the gas-phase dissociation Ti(vinyl)Cl3 → Ti(vinyl)Cl2 + Cl was studied in PBE0-D3(BJ)//ωB97X-D3(BJ) (remark: not checked against measurements), where its BDE(0 K) equals 3.96 eV.

Within r2SCAN-D4//ωB97X-D3(BJ), the gas-phase dissociation ZrCl4(py) → ZrCl4 + pyridine (py: pyridine) (remark: not checked against measurements) is found to have a BDE(0 K) of 0.94 eV.

Within ωB97M-V//ωB97X-D3(BJ), the gas-phase dissociation TiF2Cl → TiFCl + F (remark: not checked against measurements) is found to have a BDE(0 K) of 6.17 eV.

Within ωB97M-V//ωB97X-D3(BJ), the gas-phase dissociation Zn(OH)(acac) → Zn(acac) + OH (acac: acetylacetonato) (remark: not checked against measurements) is found to have a BDE(0 K) of 4.21 eV.

the removal of one chlorine atom from an isolated WOCl4(C2H4) molecule to leave WOCl3(C2H4) was studied in r2SCAN-D4//ωB97X-D3(BJ) (remark: not checked against measurements), where its BDE(0 K) equals 2.91 eV.

Within B2GP-PLYP-D3(BJ)//ωB97X-D3(BJ), the gas-phase dissociation Bi(vinyl)3 → Bi(vinyl)2 + C2H3 (remark: not checked against measurements) is found to have a BDE(0 K) of 2.43 eV.

the dissociation of gaseous ZnS into Zn and S atoms was studied in PBE0-D3(BJ)//ωB97X-D3(BJ) (remark: not checked against measurements), where its BDE(0 K) equals 1.41 eV.

the removal of one chlorine atom from an isolated GeClBr2 molecule to leave GeBr2 was studied in PBE0-D3(BJ)//ωB97X-D3(BJ) (remark: not checked against measurements), where its BDE(0 K) equals 2.13 eV.

the removal of one fluorine atom from an isolated TaF2Cl2 molecule to leave TaFCl2 was studied in B2GP-PLYP-D3(BJ)//ωB97X-D3(BJ) (remark: not checked against measurements; a ground state's spin is unsure), where its BDE(0 K) equals 5.85 eV.

the gas-phase dissociation RuMe4 → RuMe3 + CH3 was studied in B2GP-PLYP-D3(BJ)//ωB97X-D3(BJ) (remark: not checked against measurements), where its BDE(0 K) equals 2.71 eV.

Within B2GP-PLYP-D3(BJ)//ωB97X-D3(BJ), the gas-phase dissociation InF3(NHMe2) → InF3 + HNMe2 (remark: not checked against measurements) is found to have a BDE(0 K) of 1.73 eV.

the gas-phase dissociation NiPr2 → (CH3)2CHNC(CH3)2 + H (parent molecule: diisopropylaminyl radical) was studied in r2SCAN-D4//ωB97X-D3(BJ) (remark: not checked against measurements), where its BDE(0 K) equals 1.35 eV.